Computed values

5-coordinated surface site of ScF3 (100), ligand transfer F* + GeCl4 → Cl* + GeFCl3, which hands Cl to a top Sc atom (originally bonded to 5 F), 1.62 nm² cell
functional: HSE06-D3(BJ)//r²SCAN+rVV10
remark: r2SCAN+rVV10 missed its lab check on barriers
intrinsic barrier from the adsorbed state: 0.34 eV
apparent activation barrier relative to the separated reactants: -0.23 eV
reverse barrier from the adsorbed products: 0.24 eV
overall barrier including desorption (largest rise from any state to a later one): 0.79 eV

hydroxylated α-Al2O3(0001) slab carrying 5.1 terminal OH and 5.1 bridging OH groups per square nanometre, reaction O-H* + SiH2Cl2 → O-SiH2Cl* + HCl (first ligand exchange), 1.37 nm² cell
functional: RPBE//r²SCAN+rVV10
remark: r2SCAN+rVV10 missed its lab check on barriers; the saddle covers only part of the step
ΔE‡ from the start of the reaction path: 0.52 eV
transition state energy ETS referenced to the non-interacting reactants: 0.81 eV
backward barrier, taken as the largest minimum-to-saddle rise: 0.31 eV
overall energy barrier including desorption (largest rise from any state to a subsequent one): 0.81 eV